1. Ir(111), with a quarter layer of O in fcc hollows (2×2), C atom (in C6H14NSi; bonded to 3 H and C; one of 4 alike) of reacted SiH3(NiPr2) (split into C6H14NSi (on Ir and O), 2 × H (on Ir) and OH (with O from the slab, with no bond to the surface)), coverage 0.98 per nm²: RPBE ΔSCF on r2SCAN+rVV10 geometries (remark: not checked against measurements; other products may be lower) ΔBE(C 1s) vs. C bonded to 3 H and C in SiH3(NiPr2)(g) after adding Φ of the adsorbate-free surface -0.99 eV
2. amorphous gallium-zinc oxide (1:1 Ga:Zn), O atom (neighbours Ga at 1.83 Å (which has 4 O), Ga at 1.94 Å (5 O), Ga at 2.00 Å (5 O)), sample 1, generated by quenching, no defect introduced: HSE06 ΔSCF on r2SCAN geometries (remark: not checked against measurements; a learned potential made the glass) O 1s core-level binding energy shift relative to the O average in the defect-free film -0.02 eV
3. NiAl(110) slab, Al/Ni-terminated, with adsorbed atomic N: r2SCAN+rVV10//rev-vdW-DF2 (remark: the same calculation in rev-vdW-DF2 missed its lab check) formation energy relative to NH3(g) and H2(g) 0.43 eV
4. non-crystalline In–Ga–Zn oxide with [In]:[Ga]:[Zn] = 1:4:1, Zn atom (neighbours O at 1.92, 1.94, 2.03 and 2.40 Å; nearest metal Ga at 2.94 Å; 2.0 Å from the defect) at an O vacancy (charge +1; the missing O was bonded to 1 In, 2 Ga and 1 Zn; nearest metals Ga at 1.7 Å, Zn at 2.0 Å, Ga at 2.3 Å, In at 2.4 Å and Ga at 3.5 Å): LAK on r2SCAN geometries (remark: a learned potential made the glass; this form is never the stable one in HSE06) s-orbital spin population in the atom's PAW sphere 0.015 electrons, np↑ − np↓ within the atomic PAW sphere 0.031 electrons, local d spin magnetization in the PAW sphere 0.017 electrons